Calculated properties

TaPtAl2 in I4/mmm, #139 | PBE | lowest optical phonon at the zone centre (negative if imaginary) 93.08 cm⁻¹
W2S3Se in P3m1, #156 | PBE+D3(BJ) | lowest optical phonon at the zone centre (negative if imaginary) 29.07 cm⁻¹ | mean electronic relative permittivity 12.06 | long-wavelength refractive index (mean over directions) 3.473
CdCaO2 in P-4m2, #115 | PBEsol | lowest optical phonon at the zone centre (negative if imaginary) 129.8 cm⁻¹
1T-NbS2 in P-3m1 | PBE+D3(BJ) | lowest optical phonon at the zone centre (negative if imaginary) 231.3 cm⁻¹
Sn2SSe in P4/mmm, #123, +1.6% uniaxial strain parallel to [100] | r2SCAN | lowest optical phonon at the zone centre (negative if imaginary) -117.4 cm⁻¹
TiNbRu2 in Fm-3m, at 15 GPa | r2SCAN | lowest optical phonon at the zone centre (negative if imaginary) 206.3 cm⁻¹
Pd2SbHg in Fm-3m | LDA | lowest optical phonon at the zone centre (negative if imaginary) 101.5 cm⁻¹
Cd3SeTe2 in P3m1, -3.6% uniaxial strain along [0001], other dimensions held | bond-order (force field) | lowest optical phonon at the zone centre (negative if imaginary) 40.19 cm⁻¹
GaAlAsSb in R3m, #160, shear strain of +4.5% between the [0001] and [1-100] directions | PET-OMat-S+D3(BJ) (machine-learned potential) | lowest optical phonon at the zone centre (negative if imaginary) 46.04 cm⁻¹
LiBr, sheet, biaxial in-plane strain ε = +0.8% | PBEsol | lowest optical phonon at the zone centre (negative if imaginary) 61.97 cm⁻¹
InAlPAs in R3m, #160, shear strain of +6.75% between the [1-100] and [0001] directions | PBE+D3 | lowest optical phonon at the zone centre (negative if imaginary) 63.16 cm⁻¹
GeSi5 in I-4m2, #119, pressure: 1 GPa | PET-OMAD-S (machine-learned potential) | lowest optical phonon at the zone centre (negative if imaginary) 103.8 cm⁻¹
MoTe2, sheet | r2SCAN | lowest optical phonon at the zone centre (negative if imaginary) 117.4 cm⁻¹
ZrWSi4 in F222, #22 | MACE-MPA-0 (machine-learned potential) | lowest optical phonon at the zone centre (negative if imaginary) 117.3 cm⁻¹
Cd2MgTe3 in I-4m2, #119 | PBEsol | lowest optical phonon at the zone centre (negative if imaginary) 34.83 cm⁻¹
PdCu5Sn2 in Pmm2 | PET-OMat-S (machine-learned potential) | lowest optical phonon at the zone centre (negative if imaginary) 73.37 cm⁻¹
V2CN in P4/mmm, #123 | PET-OMat-S (machine-learned potential) | lowest optical phonon at the zone centre (negative if imaginary) 102.0 cm⁻¹
MoTiS4 in Cmmm, #65 | PBE | lowest optical phonon at the zone centre (negative if imaginary) 30.42 cm⁻¹
WMoS3Se in Cm, #8, shear strain of +4.5% between the [001] and [010] directions | PBE+D3(BJ) | lowest optical phonon at the zone centre (negative if imaginary) 133.0 cm⁻¹
NaLiTaNbO6 in R3, #146 | PBEsol | lowest optical phonon at the zone centre (negative if imaginary) 125.7 cm⁻¹
Fe5Pt3Ni2 in P4/mmm | EAM (force field) | lowest optical phonon at the zone centre (negative if imaginary) 48.81 cm⁻¹
AuScO2 in R-3m, #166 | PET-OMat-S (machine-learned potential) | lowest optical phonon at the zone centre (negative if imaginary) 100.9 cm⁻¹
hcp Ag in P63/mmc, #194 | PET-OMat-S (machine-learned potential) | lowest optical phonon at the zone centre (negative if imaginary) 65.85 cm⁻¹
CsCl-type CoSi in Pm-3m, +3.6% biaxial strain in the (111) plane, other dimensions held | PET-OMat-S (machine-learned potential) | lowest optical phonon at the zone centre (negative if imaginary) 185.1 cm⁻¹
LaYO3 in P3m1, #156 | r2SCAN | lowest optical phonon at the zone centre (negative if imaginary) 119.7 cm⁻¹
Co4GeSi3 in R3, +1.5% uniaxial strain along [0001], other dimensions held | PBEsol | lowest optical phonon at the zone centre (negative if imaginary) 177.6 cm⁻¹
Pb4SeS3 in Pm-3m, #221, +2.4% (001) biaxial strain | PBE | lowest optical phonon at the zone centre (negative if imaginary) -70.06 cm⁻¹
AgH in P63mc, #186 | vdW-DF | lowest optical phonon at the zone centre (negative if imaginary) 48.36 cm⁻¹
Cd2SSe in P3m1, #156, pressure: 1.5 GPa | Stillinger-Weber (force field) | lowest optical phonon at the zone centre (negative if imaginary) 85.78 cm⁻¹
La6AlPb in P4/mmm, #123 | PET-OMat-S (machine-learned potential) | lowest optical phonon at the zone centre (negative if imaginary) 37.50 cm⁻¹
In2NAs in Pmn21, #31, +2.4% (001) biaxial strain | MACE-MPA-0 (machine-learned potential) | lowest optical phonon at the zone centre (negative if imaginary) 45.15 cm⁻¹
HfSe2, sheet, uniaxial strain of +2.4% in the sheet plane, transverse to the shortest primitive vector | PBE | lowest optical phonon at the zone centre (negative if imaginary) 86.67 cm⁻¹